DFT results

Formula & Space group & System & Functional & Remark & Result \\
\hline
niobium diantimonide(010) slab & C2/m & film thickness 3.6 Å & WC & - & N(E) within ~0.2 eV of E$_{F}$ 0.699 states/eV per atom \\
ScFeGe & P31m & neutral V$_{\mathrm{Ge}}$ (next to 3 Fe and 6 Sc), relative to the pure elements, supercell of 27 atoms & PBEsol & doubtful: it includes the strain energy of another functional's geometry & ΔE$_{f}$ 3.45 eV \\
Ga2Al3As5 & Cm & neutral As-on-Ga antisite (site 2 of 2), 30-atom cell, from the pure elements & r2SCAN & - & ΔE$_{f}$ 2.39 eV \\
GeSb$_{2}$S$_{4}$ & R3m & Br$_{\mathrm{S}}$ (site 2 of 4), 1 in every 16 substituted & LDA & - & computed E$_{gap}$ (HOMO-LUMO) 0.000 eV \\
nickel chromate & C2/m & isolated sheet, layer count 2 & PBE+D3(BJ) & - & N(E) within ~0.2 eV of E$_{F}$ 0.442 states/eV per atom; degree of spin polarisation around E$_{F}$ 94.49 %; largest local spin magnetic moment μ$_{spin}$ 1.871 Bohr magnetons \\
RuIr$_{2}$(0001) slab & P$\bar{3}$m1 & film thickness 20.1 Å & PBEsol & doubtful: it includes the strain energy of another functional's geometry & surface energy 2.45 J m-2 \\
Mn$_{2}$SSe & R$\bar{3}$m & neutral V$_{\mathrm{Se}}$, 28-atom supercell & PBEsol & - & net magnetic moment of the simulation cell (spin only) 0.030 Bohr magnetons; largest local spin magnetic moment μ$_{spin}$ 3.879 Bohr magnetons \\
Ga2TeSe & R3m & - & PET-OMat-S+D3(BJ) (machine-learned potential) & - & volume per atom 27.1 Å^3/atom \\